We ran r2SCAN+rVV10 on Nb₂O₈ZnZr [P2, #3] and found that its E_form is -2.95 eV per atom.
We ran r2SCAN on CuOY₃ [Pnma, #62] and found that its E_form is -1.40 eV per atom.
We ran r2SCAN on Mg2GeSiN4 [Pc] and found that its E_form is -1.05 eV per atom.
We ran r2SCAN on Hf₂HgPd₉ [P4/mmm, #123] and found that its E_form is -0.69 eV per atom.
We ran r2SCAN on MnFeSn [P-3m1] and found that its E_form is 0.11 eV per atom.
When C₃GaHf₄ [P6₃/mmc, #194] is calculated with r2SCAN, the E_form is -0.99 eV per atom.
When CaInPd [Pnma, #62] is calculated with r2SCAN, the E_form is -0.77 eV per atom.
When Mg2Cd3SeS4 [I-4m2] is calculated with HSE06, the E_form is -1.06 eV per atom.
When AgInS₄Zn₂ [I4̄2m, #121] is calculated with r2SCAN, the E_form is -0.76 eV per atom.
When Cd₂CuInSe₄ [Cm, #8] is calculated with r2SCAN+rVV10, the E_form is -0.60 eV per atom.
We ran r2SCAN on As₂La₃S [Immm, #71] and found that its E_form is -2.06 eV per atom.
When Nd5CoTe2 [Pbam] is calculated with r2SCAN, the E_form is -0.85 eV per atom.